Calculated properties

SnGeO4 (space group Cmmm), neutral antisite tin on the germanium sublattice (Sn_{Ge}), 24-atom cell, from the pure elements / PBE+D3(BJ) (remark: doubtful: it includes the strain energy of another functional's geometry) / defect formation energy: 0.20 eV
ScIn5N6 (space group R3), nitrogen-site carbon (C_{N}) (site 3 of 4), 1 in 12 / PBEsol (remark: doubtful: the moment doesn't fit the electron count, so bands are partly filled on this k-mesh) / net spin moment of the cell: 0.750 μB / largest spin moment on one atom: 0.314 μB
VRuN (space group I-4m2) / r2SCAN / density of states within about 0.4 eV of the Fermi level: 0.792 states/eV per atom
Sc4AlN5 (space group C2/m), neutral scandium-site vacancy (V_{Sc}) (site 1 of 2), 30-atom cell / PBEsol (remark: doubtful) / net spin moment of the cell: 0.282 μB / largest spin moment on one atom: 0.040 μB
tetragonal zirconium oxysulfide (space group P4/nmm) / HSE06@PBE / theoretical band gap: 1.90 eV
niobium dioxide (space group P63/mmc), atomically thin sheet, 3 layers / PBE+D3(BJ) / work function: 7.05 eV
monoclinic hafnium oxide, (010) slab, 10.3 Å film / HSE06@PBE / theoretical band gap: 3.28 eV; vs experiment: bulk HfO2 (monoclinic, P21/c): band gap = 5.7 eV
Mg4InSb (space group R-3m), neutral nitrogen interstitial (N_{i}), 24-atom cell / PBE / density of states within about 0.4 eV of the Fermi level: 0.230 states/eV per atom